First-principles data

Within rev-vdW-DF2, a 3-atom Rh nanocluster on the CH3-capped Si(111) surface, one CH3 per top Si atom (unreacted adsorbed state) (remark: the same calculation in r2SCAN+rVV10 missed its lab check; may include a change of the surface itself; an atom lies within the surface; the lowest form lies wholly beneath the top layer; the two forms lie at unlike depths, so it's no preference of shape; the flat form may be barely stable, or a saddle; the flat form isn't level) is found to have an energy of the heaped or upright form relative to the flat-lying form of 8.25 eV.
Within r2SCAN+rVV10, Re_4/ML-MoTe2 (ML = monolayer) (unreacted adsorbed state) (remark: this method missed its lab check; rests on an intact structure that is metastable against reacting with the surface; the flat form isn't level) is found to have an energy of the heaped or upright form relative to the flat-lying form of -0.89 eV.